compound & case & theory & remark & thermodynamic charge-state transition energy (-1/-2) measured from the valence band top of amorphous In$_3$GaZn$_2$O$_8$ [eV] \\
\hline
Hf-site Zn near the a-HfO$_2$/a-In$_3$GaZn$_2$O$_8$ interface & at a depth of 1.7 Å in amorphous HfO$_2$ from interface 2, 6-fold coordinated by O & r²SCAN & one site in one model; a metastable level in HSE06; not converged with the cell's size; the same calculation in HSE06 missed its lab check & 0.55 \\